Computed values

rev-vdW-DF2//r2SCAN+rVV10 predicts that the etch step (*O)3Si(OH) + COF2(g) → (*O)3SiF + COF(OH)(g) (COF2 replacing OH) on amorphous SiO$_2$ surface with 4.1 OH nm⁻² (1.45 nm² cell, Si site starting with 1.59, 1.61, 1.64 and 1.65 Å bonds to O) (remark: r2SCAN+rVV10 missed its lab check on barriers; one patch of a glass that a learned potential made; one site of one small amorphous model; the surface is metastable, as it has a lower form) has an energy barrier from the adsorbed state of 1.31 eV, an apparent activation barrier relative to the separated reactants of 0.91 eV and a reverse activation barrier relative to the adsorbed products of 1.94 eV.
LAK ΔSCF on r2SCAN geometries predicts that an O atom (bonded to 4 Hf at 2.06 to 2.38 Å; 4.5 Å into the monoclinic HfO2(010) from the electrode's outer plane) in a stack of TiN(001)/monoclinic HfO$_2$(010)/TiN(001) capacitor with excess oxygen (7.5 atoms/nm²) (remark: atoms' shifts narrowly missed their lab check; one small model of the interface; the shift's zero is unsure by a few tenths of an eV) has a ΔBE(O 1s) vs. the mean in monoclinic HfO$_2$(010) at 3–5.5 Å from the metal of 0.24 eV.
transition-state theory on HSE06-D3(BJ)//r2SCAN+rVV10 gives the reaction MoCl5 → MoCl4* + Cl* at a full inhibitor layer of ethanol (bound by EtOH + OH* → C2H5O* + H2O; 3.4 per nm²), less one molecule per cell, on amorphous MoO3 with 4.1 OH per nm² (a model of molybdenum's native oxide) (1.46 nm² cell, gas at 10 Pa) (remark: not checked against measurements; from a constrained structure, not a true saddle; one patch of a glass that a learned potential made; the top may be a constrained point on the way into the layer; with estimated vibrations) a log k (base 10, k in s⁻¹) for the surface reaction from the adsorbed state at 400 °C of 9.0.
transition-state theory with Eckart tunneling on ωB97M-V//ωB97X-D3(BJ) gives the gas-phase ligand exchange MoCl5 + Si2H6 → MoHCl4 + SiH3SiH2Cl (remark: not checked against measurements) a decadic logarithm of the fraction of reactive collisions in the infinite-pressure limit at 100 °C of -12.1, a decadic logarithm of the fraction of reactive collisions in the infinite-pressure limit at 200 °C of -10.7, a decadic logarithm of the fraction of reactive collisions in the infinite-pressure limit at 300 °C of -9.8 and a decadic logarithm of the fraction of reactive collisions in the infinite-pressure limit at 400 °C of -9.1.
PBEsol gives a 5-atom Al cluster on Ta(110) (lowest form found, unreacted with the surface) (remark: the same calculation in r2SCAN+rVV10 missed its lab check) an energy gain per atom on clustering of isolated adatoms (positive if clustering is favourable) of 0.39 eV, a single-atom removal energy, referenced to an isolated adatom on the surface of 0.52 eV, an energy per metal atom referenced to the bulk phase of the metal of -0.46 eV, a binding energy per atom relative to free atoms (positive = bound) of 4.27 eV and a dissociation energy into adsorbed 3-atom and 2-atom clusters of 0.74 eV.
LAK on r2SCAN geometries predicts that a Zn atom (bonded to 4 O; 3.76 Å from the defect) at an O vacancy holding one H (charge +1; as H on metal; the missing O was bonded to 1 In, 1 Ga and 2 Zn; nearest metals Ga at 1.9 Å, Zn at 2.0 Å, Zn at 2.4 Å, In at 2.8 Å and Zn at 3.6 Å) in amorphous 1:3:6 indium-gallium-zinc oxide (remark: such values missed their lab check; a learned potential made the glass) has a ⁶⁷Zn quadrupole coupling constant (C_Q) of 18.2 MHz.
r2SCAN predicts that an O atom (bonded to 1 In and 2 Zn; 3.09 Å from the defect) at an O vacancy holding one H (charge +1; as H on metal; the missing O was bonded to 2 In and 1 Zn; nearest metals In at 2.0 Å, Zn at 2.1 Å, In at 2.2 Å, In at 3.1 Å and Zn at 3.7 Å) in In-Zn-O in the amorphous phase (In:Zn at. ratio 1:1) (remark: not checked against measurements; a learned potential made the glass; without the cell's charged background, about 0.2 eV higher per unit of positive charge; with the core hole its sign may differ) has an initial-state chemical shift of the O 1s binding energy from its mean in the defect-free film of -0.24 eV and an O 1s binding energy shift in the initial-state approximation, relative to the same atom without the defect of 0.10 eV.
r2SCAN+rVV10 predicts that MoF6 adsorbed on a full inhibitor layer of butanethiol (bound by BuSH → C4H9S* + ½ H2; 5.6 per nm²), less one molecule per cell, on clean TiN(100) (A = 1.78 nm² per cell) (remark: it binds more strongly between the inhibitors; the adsorbed precursor is ionized, so this holds only at about one per cell; the reference layer relaxed to a lower form) has a shortest distance from the molecule's F to an inhibitor's H of 2.35 angstrom, a h(Mo) of the precursor above the uppermost heavy atom of the unperturbed layer of 1.3 angstrom and a sum of the Bader net atomic charges over the adsorbed molecule of -0.61 e.
r2SCAN predicts that ordered B-for-Al substitution (1 per 8 Al sites) in aluminum nitride [P6$_3$mc] (B4 parent lattice, cell formula Al$_7$BN$_8$, cell symmetry P3m1, total charge 0, tensile axis [0001], uniaxial stress conditions) has a shortest B–N bond length at peak stress among bonds present in the unstrained crystal of 1.65 angstrom, a d$_{max}$(B–N) at peak stress over pairs that are neighbors at zero strain of 1.97 angstrom, a shortest Al–N bond length at peak stress among bonds present in the unstrained crystal of 1.86 angstrom and a d$_{max}$(Al–N) at peak stress over pairs that are neighbors at zero strain of 2.05 angstrom.
RPBE//rev-vdW-DF2 gives Th2S3-type titanium(III) oxide (remark: not checked against measurements) a ΔH$_f$(298 K) from Ti(s) and O$_2$(g, 1 bar), harmonic approximation of -2.618 eV per atom.
r2SCAN predicts that a Zn atom (bonded to 3 O; to 4 O without the defect; 1.74 Å from the defect) at an O vacancy (charge 0; the missing O was bonded to 1 In, 1 Ga and 2 Zn; nearest metals Ga at 1.7 Å, Zn at 1.7 Å, In at 1.8 Å, Zn at 2.3 Å and In at 3.4 Å) in amorphous 1:1:2 indium-gallium-zinc oxide (remark: not checked against measurements; a learned potential made the glass; with the core hole its sign may differ) has an initial-state chemical shift of the Zn 1s binding energy from its mean in the defect-free film of 0.63 eV and a Zn 1s binding energy shift in the initial-state approximation, relative to the same atom without the defect of 0.64 eV.
PBEsol gives the Σ57 (445)[1-10] symmetric tilt grain boundary in CsCl-type NiAl (remark: not checked against measurements; the cut leaves faces that lie above the crystal's plain ones) a W$_{sep}$ of 3.86 J m-2.
HSE06 on r2SCAN geometries predicts that a Ga atom (bonded to 4 O at 1.82 to 1.86 Å) (the higher in coupling of 2 such) in Ga-Zn-O in the amorphous phase (Ga:Zn at. ratio 5:1) (pristine, quenched model 2) (remark: such values missed their lab check; a learned potential made the glass) has a nuclear quadrupole coupling constant C_Q of ⁷¹Ga of 14.5 MHz.
CCSD(T)//ωB97X-D3(BJ) predicts that the gas-phase dissociative electron attachment e⁻ + MgCl(NMe2) → Mg(NMe2)⁻ + Cl (remark: not checked against measurements) has a minimum energy thermochemically required for the reaction at 0 K of 3.62 eV.
r2SCAN+rVV10 predicts that adsorbed CH$_4$ on an isolated S-deficient MoS$_2$ monolayer, one out of every 16 upper-face S atoms being absent (molecularly adsorbed at 0.72 per nm²) has a surface deformation energy of 0.00 eV, a distortion energy of the adsorbate, E$_{dist}$,ads of 0.00 eV, an adsorbate-surface interaction energy relative to the deformed fragments of -0.17 eV, a nonlocal vdW term of the adsorption energy of -0.12 eV, a change in zero-point vibrational energy on adsorption of 0.01 eV and a top harmonic vibrational wavenumber of the adsorbate of 3144 1/cm.
HISS gives oxygen vacancy in amorphous InGaZnO$_4$ (cooling rate 3 K/ps) (sample #8, 168 atoms) (remark: a learned potential made the glass; not checked against measurements; corrected for the glass's own relaxation) a long-range migration enthalpy E$_m$ from the ground-state site, q = +2 of 1.82 eV.
PBEsol on HSE06 geometries predicts that the B$_{\mathrm{C}}$-B$_{\mathrm{C}}$ associate in 4H-silicon carbide (4H polytype, charge -1, spin 1/2, on the quasi-cubic site of C and the quasi-cubic site of C, about Cs symmetry, nucleus: Si with 2 C at 1.87 to 1.88 Å and 2 B at 1.96 Å, 1.96 Å from the atom with the most spin) has a net spin within the atom's Voronoi cell of 0.089 electrons.
ωB97M-V/SMD//B3LYP-D4 with no outer waters gives the aqueous conversion of [MoCl3(OH)2(H2O)]⁻ (octahedral, triplet) to [MoOCl3(H2O)]⁻ (square pyramidal, singlet) (H₂O(l) used to balance the equation) (remark: not checked against measurements) a standard Gibbs energy change at 25 °C of 8.2 kJ mol⁻¹.
r2SCAN on HSE06 geometries predicts that a substitutional vanadium impurity in silicon (charge -1, spin 1, about Td symmetry, nucleus: Si with 4 Si at 2.35 to 2.36 Å, 5.95 Å from the atom with the most spin, mean of 12 alike) (remark: the isotropic part lacks core polarization) has a ²⁹Si isotropic hyperfine coupling constant of 2.11 MHz and an axial spin-dipolar term b of the ²⁹Si A-tensor (A∥ = a$_{iso}$ + 2b) of 0.12 MHz.
ωB97M-V/SMD//B3LYP-D4 predicts that the B-O bond-breaking reaction in wet etching of borosilicate glass (modeled as a BF$_2$-OSi(OH)$_3$ cluster) by aqueous OH⁻ (associative pathway, 3 additional explicit waters, etchant concentration 1 mol/L) (remark: this method missed its lab check; rough, as its top isn't a saddle) has a Gibbs free energy barrier at 25 °C (largest rise from the reactants or any preceding minimum) of 95.6 kJ mol⁻¹ and a common logarithm of the transition-state theory (TST) rate per bond per second in 1 molar etchant at 25 °C of -3.9.
RPBE//rev-vdW-DF2 predicts that Al(EtCp)(CH3) adsorbed on Al/Co-terminated CoAl(110) (remark: the same calculation in rev-vdW-DF2 missed its lab check) has a formation energy referenced to solid Al and gas-phase CH$_4$ and H$_2$ of 7.62 eV.
PBEsol ΔSCF on r2SCAN+rVV10 geometries gives a surface Al atom (bonded to 4 O and F, and to Cl of the adsorbate; 1.7 Å below the adsorbate-free surface's top heavy atom) beside intact adsorbed ZrCl4 on amorphous Al2O3 with 7.2 F per nm² (coverage 0.90 per nm²) (remark: its lab check passed, but had no case like this; one small patch, and a learned potential made the glass; the surface is metastable, as it has a lower form; a bond of the surface opens) a ΔE$_B$(Al 2p3/2) relative to the substrate line of 0.37 eV.
r2SCAN-D4//ωB97X-D3(BJ) predicts that the TaCl$_4$ + CH$_3$Cl abstraction channel of the gas-phase TaCl$_5$ + CH$_3$ reaction (remark: the same calculation in ωB97M-V missed its lab check on activation energies; the saddle lies below the separated products; strong spin-orbit coupling is left out) has an enthalpic barrier at 298 K from infinitely separated reactants along the doublet reaction path of 25.3 kJ mol⁻¹.
PBE0-D3(BJ)//ωB97X-D3(BJ) gives gaseous SiEt3 (name: triethylsilicon) (remark: not checked against measurements) a vertical IP of 7.05 eV, an adiabatic IE of 6.01 eV, an electron affinity (vertical) of 0.25 eV and a negative-ion vertical detachment energy of 1.38 eV.
RPBE//rev-vdW-DF2 predicts that the reaction Zn(C2H5)2* → Zn(C2H5)* + C2H5* on Mo(110) (remark: this method puts whole depositions too far uphill) has a ΔE of reaction with adsorbates at infinite separation of -0.85 eV.
RPBE on rescaled rev-vdW-DF2 geometries gives interstitial S in the subsurface of Al/Sc-terminated Al$_3$Sc(111) (S coverage of 1.1 atoms/nm², most favorable site 2.15 to 4.3 Å beneath the surface) (remark: the same calculation in rev-vdW-DF2 missed its lab check on pure metals; metastable, as a structure with a displaced host atom lies over 1 eV lower) an absorption energy (S referenced to gas-phase H$_2$S − H$_2$, negative = exothermic) of 1.80 eV and an energy with respect to surface-adsorbed S of 3.60 eV.
rev-vdW-DF2 on r2SCAN+rVV10 geometries gives one H2 molecule in Si$_3$N$_4$ in the amorphous state (diffusion bottleneck of a single cell, in an Si5N5 ring, centered 1.87 Å from the closest atom of the guest-free glass, closest contact d(H–N) = 1.94 Å) (remark: not checked against measurements; a learned potential made the glass; for the intact gas, which may also react with the glass) an E$_{TS}$ − E$_{gas}$ for permeation (TS: highest point of the easiest path through the glass, gas: free-gas reference state) of 1.90 eV and a migration barrier from the lowest-energy site to the highest saddle point on the most favorable path through the glass of 1.88 eV.
LAK on r2SCAN geometries gives an O atom (bonded to 1 In and 3 Zn at 1.93 to 2.22 Å) in amorphous 3:1:2 indium-gallium-zinc oxide (pristine, quenched model 6) (remark: such values missed their lab check; a learned potential made the glass) a ¹⁷O C_Q of -2.34 MHz.
r2SCAN on HSE06 geometries predicts that Co$_{\mathrm{In}}$ in cubic indium oxide (charge 0, spin 2, on the In site with 6 O at a mean 2.18 Å, about S6 symmetry, nucleus: In with 6 O at 2.13 to 2.23 Å, 3.31 Å from the atom with the most spin, mean of 6 alike) (remark: the isotropic part lacks core polarization) has a ¹¹⁵In isotropic hyperfine constant of -2.04 MHz and a ¹¹⁵In dipolar hyperfine coupling T (A∥ = A$_{iso}$ + 2T) of 0.63 MHz.
scalar-relativistic MP2 predicts that an isolated pair of neutral Cr and Xe atoms (lowest electronic state found, spin-unrestricted) (remark: less sure, as one determinant describes the pair poorly; unlike r2SCAN's) has a net number of unpaired electrons at 1.8 Å of 6.
rev-vdW-DF2 gives the dissociation of SiClOCH(CH$_2$N(CH$_3$)$_2$)(CH$_3$)* into SiOCH(CH$_2$N(CH$_3$)$_2$)(CH$_3$)* and Cl* on Si-terminated NiSi$_2$(111) (remark: not checked against measurements) a ΔE of reaction with adsorbates at infinite separation of -0.18 eV.
rev-vdW-DF2 predicts that CHC(ads) → C2(ads) + H(ads) on the W(110) surface has a length of the breaking C-H bond in the transition state of 1.61 angstrom, a modulus of the imaginary harmonic frequency of the transition structure on a rigid slab of 1038 1/cm, a net Bader charge of the adsorbate at the transition state of -1.59 e and a ZPE correction to the forward barrier of -0.15 eV.